Computed values

According to r²SCAN+rVV10 and r²SCAN, ordered ZrSe0.5S1.5 [C2/m] has an average energy of the polar longitudinal-optic modes of 35 meV.

At the r²SCAN+rVV10 and r²SCAN level, Ge3As2P [C2/m] shows an average energy of the polar longitudinal-optic modes of 30 meV.

According to r²SCAN, CaLiN [Pnma] has an average energy of the polar longitudinal-optic modes of 65 meV.

According to r²SCAN, BiNaO2 [C2/c] has an average energy of the polar longitudinal-optic modes of 51 meV.